Computed values

| formula | symmetry | system | method | electron affinity [eV] | expt. |
|---|---|---|---|---|---|
| C$_3$CaCd$_2$N$_6$ | #12 | (010) surface plane, 5.3-Å-thick slab | SCAN | 2.7 | - |
| InN$_3$ScY | #44 | (010) surface plane, 4.7-Å-thick slab | GGA-PBEsol | 2.3 | - |
| rock-salt SrO | Fm-3m | (001) surface, 15.4 Å film | PBE+D4 | 0.8 | SrO (Fm-3m): electron affinity 1 eV |
| B$_2$PSb | #156 | (11$\bar{2}$0) surface plane, 8.7-Å-thick slab | GGA-PBEsol | 4.6 | - |
| ordered Sn$_{0.75}$Ge$_{0.25}$ | #156 | (11$\bar{2}$0) surface plane, 6.8 Å layer with hydrogen surface passivation | GGA-PBE | 3.8 | - |
| AgBa$_2$Sb | #225 | (110) surface plane, 14.8-Å-thick slab | HSE06@PBE | 2.5 | - |
| CdO$_3$P | - | 2D sheet | PBE+SOC | 6.0 | - |
| HO$_2$Sc | #36 | 2D sheet, number of layers: 3 | LAK | 0.8 | - |
| AsBeLi | #129 | (100) surface plane, 14.9-Å-thick slab | GGA-PBE | 2.9 | - |
| ordered Hf$_{0.5}$Zr$_{0.5}$O$_2$ | #4 | (001) surface plane, 10.5-Å-thick slab | LAK | 1.5 | - |
| monoclinic Cd3SSeTe | #8 | (010) surface plane, 6.6 Å slab | DFT-LDA | 4.3 | - |
| NaTaN2 | R-3m | (11-20) surface, 9.3 Å film | revTPSS | 2.1 | - |
| ordered Mg$_{0.5}$Hg$_{0.5}$Se | #160 | (11$\bar{2}$0) surface plane, 10.7-Å-thick slab | HSE06@PBE | 4.3 | - |
| Na5SrCaP3 | I-4m2 | (100) surface, 9.9 Å film | rSCAN | 2.2 | - |
| AsB$_2$Sb | #156 | (11$\bar{2}$0) surface plane, 3.6-Å-thick slab | PBEsol+D3(BJ) | 4.2 | - |
| H4NF | P63mc | (10-10) surface, 11.3 Å film | DFT-LDA | 1.3 | - |